Calculated properties

tetragonal Li₆VBr₇Cl (space group I4mm) by GGA-PBEsol (remark: doubtful: it includes the strain energy of another functional's geometry) → excess enthalpy over a mechanical mixture of Fm3̄m Li₆VCl₈ and Fm3̄m Li₆VBr₈ 3.860 meV atom⁻¹
Li6VBr4Cl4 (space group I4/mmm) by LDA (remark: doubtful: the cell and its end members may not have kept one structure) → excess enthalpy over a mechanical mixture of Fm3̄m Li₆VCl₈ and Fm3̄m Li₆VBr₈ 13.10 meV atom⁻¹